DFT results

1. ferroelectric orthorhombic HfO₂, Ti on the Hf site (Ti_Hf), charge +1, spin 1/2, about C1 symmetry, nucleus: Hf with 7 O at 2.03 to 2.26 Å, 2.26 Å from the atom with the most spin: DD-PBE0 on HSE06 geometries (remark: hardly checked against measurements for such a metal; a lower, rearranged state exists; the electron may be partly the host's own; the isotropic part lacks core polarization) isotropic component of the ¹⁷⁷Hf hyperfine tensor -8.08 MHz, ¹⁷⁷Hf anisotropic hyperfine parameter b (A∥ = a + 2b) 0.40 MHz